Simulation summary

1. Σ59 (553)[1-10] symmetric tilt grain boundary in diamond-cubic C: r²SCAN (remark: from thin grains and few k-points, so it can be tenths of an eV off) highest occupied level relative to the bulk VBM -0.24 eV, lowest unoccupied level relative to the bulk CBM -0.17 eV
2. e + Hf(SH)₃ → SH + Hf(SH)₂+ + 2e (dissociative ionization, gas phase): PBE0-D3(BJ)//ωB97X-D3(BJ) (remark: not checked against measurements) thermochemical onset at 0 K 10.94 eV
3. a rearranged form of amorphous InGaZnO4 with OH, after replacing 6.9 OH per nm² by Br, 1.16 nm² cell: rev-vdW-DF2//r2SCAN+rVV10 (remark: a rebuilt layer, which a real surface needn't reach; one patch of a glass that a learned potential made) modification-induced vacuum level shift, measured against the potential deep inside the slab 1.16 eV
4. CdTe in F-43m, interstitial H at the intrinsic stacking fault on (111), charge +1: r²SCAN net atomic charge of H from Bader analysis, lowest-energy site in the fault -0.23 e, nearest-neighbour distance of H at the lowest-energy site in the fault 1.672 angstrom, hydrogen Bader net charge away from the fault (bulk-like site) -0.24 e, distance between H and its closest neighboring atom, far from the fault 1.673 angstrom
5. CH₃CHCH₃* dissociation to CH₃CCH₃* + H* on the NiSi(111) surface exposing both Ni and Si: RPBE//rev-vdW-DF2 (remark: not checked against measurements) energy of reaction with all species adsorbed separately 0.58 eV
6. wurtzite-type GaN with lutetium substituted on 16.7% of the cation sites, (0001) film, +1% biaxial strain, one Ga₄₀Lu₈N₄₈ SQS: r²SCAN (remark: not checked against measurements) open-circuit longitudinal sound velocity along the c axis 6.57 km s⁻¹
7. a-InGaZnO (In:Ga:Zn = 3:1:1), In atom (bonded to 7 O; 2.77 Å from the defect) at interstitial H (charge +1; as a hydroxyl; nearest metals In at 2.4 Å, In at 2.8 Å, Zn at 2.8 Å, In at 2.8 Å and In at 2.9 Å): r²SCAN (remark: such values missed their lab check, which had only other elements; a learned potential made the glass) ¹¹⁵In nuclear quadrupole coupling constant (C_Q) -209 MHz, quadrupolar asymmetry 0.34
8. a-InGaZnO (In:Ga:Zn = 4:1:1), O atom (bonded to 3 In; 3.45 Å from the defect) at an O vacancy holding one H (charge +1; as H on metal; the missing O was bonded to 3 In and 1 Ga; nearest metals In at 2.2 Å, In at 2.3 Å, Zn at 2.8 Å, In at 2.8 Å and Ga at 3.3 Å): r²SCAN (remark: such values missed their lab check; a learned potential made the glass) C_Q (e²qQ/h) of ¹⁷O 3.46 MHz, quadrupolar asymmetry 0.53
9. Si2N2O in Cmc21, O on N's site next to a vacancy of Si, charge -2, spin 1/2, about C1 symmetry, nucleus: Si with 1 O at 1.63 Å and 3 N at 1.66 to 1.73 Å, 1.66 Å from the atom with the most spin: HSE (remark: the isotropic part lacks core polarization) ²⁹Si a_iso 25.7 MHz, ²⁹Si dipolar hyperfine coupling T (A∥ = a_iso + 2T) -1.82 MHz
10. Ir(111) (clean surface), C atom (bonded to 3 H and S) of intact adsorbed MeSH, adsorption density 0.98 nm⁻²: RPBE ΔSCF on r2SCAN+rVV10 geometries (remark: not checked against measurements) core-level C 1s binding-energy shift (relative to C bonded to 3 H and S in gaseous MeSH, after adding the adsorbate-free surface's work function) -1.37 eV
11. rock-salt NbC in Fm-3m: RPBE//rev-vdW-DF2 (remark: not checked against measurements) heat of formation -0.53 eV per atom [lab value: formation enthalpy -140.6 kJ/mol (fcc, 298 K)]
12. two-atom system of uncharged Ag and Pt in free space, lowest state found, repulsive part of V(R), classical collision of moving Pt with stationary Ag, lab-frame projectile energy: scalar-relativistic r2SCAN (remark: not checked against measurements) S_n(E = 281 eV) 697 eV Å², S_n(E = 843 eV) 1380 eV Å², S_n(E = 2809 eV) 2670 eV Å², S_n(E = 8426 eV) 4550 eV Å²